Formula & Space group & Functional & Formation enthalpy [eV per atom] \\
\hline
VRbPS₅ & C2/m & r2SCAN+rVV10 & -0.92 \\